Calculated properties

r²SCAN predicts that a Zn atom (bonded to 4 O; 2.50 Å from the defect) at an O vacancy holding two H (charge +2; as one H on metal and a hydroxyl; the missing O was bonded to 1 Ga and 3 Zn; nearest metals Ga at 1.7 Å, Zn at 2.1 Å, Zn at 2.1 Å, Zn at 2.3 Å and Zn at 3.4 Å) in amorphous Ga-Zn mixed oxide with a molar Ga-to-Zn ratio of 1:5 (remark: such values missed their lab check; a learned potential made the glass) has a quadrupole coupling C_Q of ⁶⁷Zn of 27.1 MHz and a field-gradient asymmetry η of 0.66.
LC-ωPBE-D3(BJ)/SMD//B3LYP-D4 predicts that the Si–O bond cleavage of SiH(CH3)2–OSiH3 by HF together with H3O⁺ in aqueous solution (cluster model of a silylated oxide or low-k dielectric film) (3 extra explicit H2O, [preassociated etchant] = 1 M, direct route, no adduct) (remark: this method missed its lab check) has a Gibbs energy barrier at 25 °C (largest rise from the reactants or any minimum reached first) of 71.5 kJ/mol and a log10 of the Eyring rate per bond in s⁻¹ (25 °C, 1 mol/L of preassociated etchant) of 0.3.
HSE06 gives La_Hf–H_i in zircon-type HfSiO4 (charge +1, spin 1/2, about C1 symmetry, nucleus: Hf with 8 O at 2.03 to 2.30 Å, 2.08 Å from the atom with the most spin) (remark: the defect's images may have set the spin's place; the isotropic part lacks core polarization) an isotropic ¹⁷⁷Hf hyperfine coupling a of -17.8 MHz and an axial ¹⁷⁷Hf hyperfine coupling b (A∥ = a + 2b) of -0.60 MHz.
r²SCAN predicts that B_C–B_Si in 4H-SiC (P63mc, no. 186) (4H polytype, charge 0, Cs symmetry, local vibrational mode: the highest of 2, mostly of atoms other than the defect's B and B, in a phonon gap) has a share of the mode's kinetic energy (on a C 1.65 Å from the defect's B) of 0.33, a share of the mode's kinetic energy (on a C 1.64 Å from the defect's B, the higher in share of 2 such) of 0.25, a share of the mode's kinetic energy (on a C 1.64 Å from the defect's B, the lower in share of 2 such) of 0.13 and a share of the mode's kinetic energy (on the defect's B nearest to C) of 0.04.
transition-state theory with Eckart tunneling on PW6B95-D3(BJ)//ωB97X-D3(BJ) gives the gas-phase abstraction Cu(P(CH3)3)(acac) + OH → Cu(CH3C(O)CHC(CH2)O)(P(CH3)3) + H2O (acac: acetylacetonate) (remark: not checked against measurements) a log10 of the rate constant in cm³ molecule⁻¹ s⁻¹ (100 °C, high-pressure limit) of -11.2, a log10 of the rate constant in cm³ molecule⁻¹ s⁻¹ (200 °C, high-pressure limit) of -11.6, a log10 of the rate constant in cm³ molecule⁻¹ s⁻¹ (300 °C, high-pressure limit) of -11.8 and a log10 of the rate constant in cm³ molecule⁻¹ s⁻¹ (400 °C, high-pressure limit) of -12.0.
PBE0-D3(BJ)//ωB97X-D3(BJ) predicts that the reactant complex of the gas-phase ligand exchange Rh(C2H4)2(acac) + AlCl3 → Rh(C2H4)2Cl + Al(acac)Cl2 (singlet; acac: acetylacetonate) (remark: not checked against measurements) has an enthalpy at 298 K relative to the separated reactants of -134.1 kJ/mol.
rev-vdW-DF2 gives the reaction SiHOC(CH3)(CHC(CH3)(O))* → SiOC(CH3)(CHC(CH3)(O))* + H* on Sc/Si-terminated ScSi(010) (axes c < a < b) (remark: the barrier may be too low, as DFT didn't follow the whole path) a Si-H distance in the transition state (breaking bond) of 2.44 Å, a magnitude of the transition state's imaginary frequency (rigid slab) of 525 cm-1, a net Bader charge on the adsorbate in the transition state of -2.21 e and a zero-point correction to the forward barrier of -0.10 eV.
HSE06 + one-dimensional multiphonon theory predicts that the point defect C_i in monoclinic ZrO2 (spin state with total moment 1 μB for defect charge -1 and 0 μB for defect charge -2, metastable form of the defect at charge -1) (remark: one charge is never the lowest (negative U); depends on where the coupling is taken; such values missed their lab check badly, and real capture can be far faster) has a direct multiphonon capture cross-section at 300 K (electron capture at charge -1) of 9.5e-19 cm², a direct multiphonon capture cross-section at 150 K (electron capture at charge -1) of 8.3e-20 cm², a direct multiphonon capture cross-section at 450 K (electron capture at charge -1) of 4.7e-18 cm², a direct multiphonon capture coefficient at 300 K (electron capture at charge -1) of 6.3e-12 cm³/s and an activation energy of the capture cross-section near 300 K (electron capture at charge -1) of 0.10 eV.
HSE06 predicts that Y_La–Zr_La in A-type La2O3 (lowest-energy configuration for each charge state) (remark: not checked against measurements) has a relaxation volume (charge -1, Fermi level at the valence band top) of -5.0 Å³, a relaxation volume (charge -1, Fermi level at the conduction band bottom) of -5.8 Å³, a slope of the formation energy with tensile biaxial strain in the (001) plane (charge -1, Fermi level at the valence band top) of 113 meV/%, a slope of the formation energy with tensile strain under uniaxial stress along [100] (charge -1, Fermi level at the valence band top, minimum over orientations) of -49 meV/% and a slope of the formation energy with tensile strain under uniaxial stress along [100] (charge -1, Fermi level at the valence band top, maximum over orientations) of 53 meV/%.
rev-vdW-DF2 gives the band of the rock of NH2 bonded to Si (the lower in wavenumber of 2 such; one mode per cell) at the reacting site after the step N-H* + Hf(NMe2)4 → N-Hf(NMe2)3* + HNMe2 on amorphous Si3N4 at surface coverages of 4.3 nm⁻² for NH2 and 4.3 nm⁻² for NH (supercell cross-section 1.2 nm²) (remark: not checked against measurements; one small patch, and a learned potential made the glass; the product may have lower forms) an infrared intensity (per cell, field normal to the surface) of 0.0 km/mol.
PBEsol on r²SCAN geometries predicts that Co_i migration in NbSi2 (P6222, no. 180) has a magnetic moment of Co (at the transition state) of 0 μB.
B3LYP-D4/C-PCM with no outer waters predicts that [Pb(C3H2O4)(OH)(H2O)2]⁻(aq) (distorted seesaw, singlet, ligand bound by 1 carboxyl O; ligand, in any protonation state: malonate) has a highest harmonic wavenumber of 3806 cm-1.
PBE0-D3(BJ)//ωB97X-D3(BJ) gives the product-side complex on the gas-phase ligand-exchange pathway from Zr(CH3)Cl3 + Al(CH3)3 to Zr(CH3)2Cl2 + Al(CH3)2Cl (singlet state) (remark: not checked against measurements) an enthalpy at 298 K relative to the separated reactants of -63.5 kJ/mol.
LAK with a full core hole on r²SCAN geometries predicts that an O atom (neighbours Ga at 1.90 Å (which has 4 O), Ga at 1.94 Å (4 O), Zn at 2.00 Å (4 O); 1.95 Å from the defect) at an O vacancy (charge +2; the missing O was bonded to 2 Ga and 1 Zn; nearest metals Zn at 1.8 Å, Ga at 2.1 Å, Ga at 2.6 Å, Zn at 3.0 Å and Ga at 3.3 Å) in amorphous Ga-Zn mixed oxide with a molar Ga-to-Zn ratio of 2:1 (remark: such values missed their lab check; a learned potential made the glass) has a shift of the onset of the O K-edge absorption (relative to the same atom without the defect) of 0.00 eV and a shift of the centroid of the O K-edge absorption (relative to the same atom without the defect) of 0.24 eV.
HSE06 predicts that Ag on Hf's site in HfZrO4 (Pc) (polar orthorhombic phase, Hf and Zr in alternate (001) planes, charge 0, spin 1/2, about C1 symmetry, nucleus: O with 2 Hf at 2.10 to 2.14 Å, 1 Zr at 2.19 Å and 1 O at 2.20 Å, 2.2 Å from the atom with the most spin) has an isotropic ¹⁷O hyperfine coupling a of -54.0 MHz, an axial ¹⁷O hyperfine coupling b (A∥ = a + 2b) of -57.2 MHz, a quadrupole coupling eQVzz/h of ¹⁷O of -4.76 MHz, a field-gradient asymmetry η of 0.17, a net spin on the atom (in its Voronoi cell) of 0.348 electrons and a net s spin on the atom (in its PAW sphere) of 0.009 electrons.
r²SCAN+rVV10//rev-vdW-DF2 gives the reaction CO2* → CO* + O* on Si-terminated tetragonal MoSi2(112) precovered with 7.3 O per nm² (1.24 nm² cell) (remark: the same calculation in rev-vdW-DF2 missed its lab check on clean surfaces' barriers; the layer has a lower arrangement that the search missed; the surface itself rearranges; counts from the reactant's rearranged layer; the top may be too high, as its layer is in a higher form than the reactant's; may include a further rebuilding of the surface; only an estimate, as no saddle converged) an energy of the transition state less that on the clean surface, both relative to the gas of 0.28 eV.